First-principles data

HfWRuC (P-6m2) by r2SCAN => density of states within about 0.4 eV of the Fermi level 0.499 states/eV per atom
AuCuNi3Sn2 (P1), point defect Sn_{Au}^0, 35-atom cell by PBEsol => density of states within about 0.4 eV of the Fermi level 0.653 states/eV per atom
CaMg8Y3 (P3m1), point defect C_{i}^0, 36-atom cell by PBEsol => density of states within about 0.4 eV of the Fermi level 0.879 states/eV per atom
La4Ti2Zn2Bi3AsO4 (Fmm2) by r2SCAN => density of states within about 0.4 eV of the Fermi level 0.532 states/eV per atom